In₂O₅Zn₂ [No. 160] was studied in r²SCAN+rVV10, where its computed widest band gap in the vicinity of the Fermi level equals 1.277 eV and its computed E_LUMO − E_HOMO equals 1.277 eV. When In2O5Zn2 (phase not stated) is measured, the band gap is 2.8 eV (n-type conducting).
Au substituting for Ni in BaNiO3 [P63mc] (1 in 6) was studied in r²SCAN0 (remark: doubtful: the run may have ended in a false, metastable or unconverged electronic or spin state), where its computed widest band gap in the vicinity of the Fermi level equals 1.917 eV and its computed E_LUMO − E_HOMO equals 0.000 eV.